First-principles data

[r2SCAN meta-GGA] HfZrO4 (space group Pc), La on Hf's site next to N on O's site, polar orthorhombic phase, Hf and Zr in alternate (001) planes, charge 0, at a 4-fold site of O, C1 symmetry, atom: the defect's N, with 1 O, 2 Zr, 1 Hf and 1 La as neighbours: on-site force constant along the stiffest axis (all other atoms fixed) = 24.1 eV/Å², intermediate principal value of the onsite force-constant tensor Φii (all other atoms clamped) = 20.6 eV/Å², on-site force constant along the softest direction (all other atoms fixed) = 9.30 eV/Å²